Q: What does r2SCAN ΔSCF give for a hydroxyl's O at interstitial H (charge +1) in gallium zinc oxide (amorphous, 1 Ga per 1 Zn) (remark: a learned potential made the glass; some sites include a lasting rearrangement of the glass)?
A: The dispersion (1 s.d.) of oxygen 1s core-level shifts among 7 sites is 0.41 eV.

Task: estimate the r2SCAN ΔSCF result for the O atom (of those within 4 Å) whose 1s level changes most at an O vacancy holding one H (charge -1; with two electrons trapped on metals) in indium gallium oxide (amorphous, 1 In per 1 Ga) (remark: not checked against measurements; a learned potential made the glass; some sites may ionize in a larger cell; most sites are probably less stable than at charge +1).
Answer: dispersion (1 s.d.) of oxygen 1s core-level shifts among 10 sites 0.27 eV

Task: estimate the r2SCAN ΔSCF result for the O atom (of those within 4 Å) whose 1s level changes most at an O vacancy holding one H (charge -1; with two electrons trapped on metals) in amorphous indium gallium zinc oxide with an atomic ratio of In:Ga:Zn = 1:3:2 (remark: not checked against measurements; a learned potential made the glass; some sites may ionize in a larger cell; some sites aren't minima in HSE06; some sites include a lasting rearrangement of the glass; most sites are probably less stable than at charge +1).
Answer: dispersion (1 s.d.) of oxygen 1s core-level shifts among 17 sites 0.47 eV

Q: What does r2SCAN ΔSCF give for a hydroxyl's O at interstitial H (charge -1; with two electrons trapped on metals) in amorphous indium gallium zinc oxide with an atomic ratio of In:Ga:Zn = 2:1:2 (remark: a learned potential made the glass; most sites may ionize in a larger cell; some sites aren't minima in HSE06; most sites include a lasting rearrangement of the glass; most sites are probably less stable than at charge +1)?
A: The dispersion (1 s.d.) of oxygen 1s core-level shifts among 16 sites is 0.47 eV.

Q: What does r2SCAN ΔSCF give for a hydroxyl's O at interstitial H (charge +1) in amorphous In-Ga-Zn oxide (In:Ga:Zn = 5:1:3) (remark: a learned potential made the glass; some sites aren't minima in HSE06; some sites include a lasting rearrangement of the glass)?
A: The dispersion (1 s.d.) of oxygen 1s core-level shifts among 16 sites is 0.41 eV.

Q: What does LAK ΔSCF on r2SCAN geometries give for a hydroxyl's O at interstitial H (charge +1) in amorphous indium gallium zinc oxide with an atomic ratio of In:Ga:Zn = 5:1:6 (remark: a learned potential made the glass; some sites include a lasting rearrangement of the glass)?
A: The dispersion (1 s.d.) of oxygen 1s core-level shifts among 16 sites is 0.36 eV.

Q: What does LAK ΔSCF on r2SCAN geometries give for the O atom (of those within 4 Å) whose 1s level changes most at interstitial H (charge -1) in InGaZnO₄ quenched into the amorphous state at 3 K ps⁻¹ (remark: not checked against measurements; a learned potential made the glass; most sites include a lasting rearrangement of the glass; most sites probably have a lower form)?
A: The dispersion (1 s.d.) of oxygen 1s core-level shifts among 28 sites is 0.42 eV.

Task: estimate the r2SCAN ΔSCF result for the O atom (of those within 4 Å) whose 1s level changes most at an O vacancy (charge +2) in amorphous In-Zn oxide (In:Zn = 1:2) (remark: not checked against measurements; a learned potential made the glass; some sites aren't minima in HSE06; some sites include a lasting rearrangement of the glass).
Answer: dispersion (1 s.d.) of oxygen 1s core-level shifts among 8 sites 0.15 eV

Q: What does r2SCAN ΔSCF give for the O atom (of those within 4 Å) whose 1s level changes most at an O vacancy holding one H (charge -1; with two electrons trapped on metals) in amorphous indium gallium zinc oxide with an atomic ratio of In:Ga:Zn = 1:2:1 (remark: not checked against measurements; a learned potential made the glass; some sites may ionize in a larger cell; some sites aren't minima in HSE06; some sites include a lasting rearrangement of the glass; most sites are probably less stable than at charge +1)?
A: The dispersion (1 s.d.) of oxygen 1s core-level shifts among 12 sites is 0.38 eV.

Task: estimate the r2SCAN ΔSCF result for the O atom (of those within 4 Å) whose 1s level changes most at an O vacancy (charge +2) in a-Ga₂O₃ (remark: not checked against measurements; a learned potential made the glass; some sites aren't minima in HSE06; some sites include a lasting rearrangement of the glass).
Answer: dispersion (1 s.d.) of oxygen 1s core-level shifts among 16 sites 0.25 eV